Calculated properties

Compound, System, Method, Remark, Quadrupole coupling C_Q of ⁷¹Ga [MHz]
non-crystalline InGaZnO4, "Ga atom (bonded to 3 O and 1 H; to 4 O without the defect; 1.75 Å from the defect) at an O vacancy holding two H (charge +2; as one H on metal and a hydroxyl; the missing O was bonded to 2 Ga and 1 Zn; nearest metals Ga at 1.8 Å, Ga at 1.9 Å, Zn at 2.5 Å, Zn at 3.9 Å and Ga at 3.9 Å)", HSE06 on r²SCAN geometries, such values missed their lab check; a learned potential made the glass, 28.4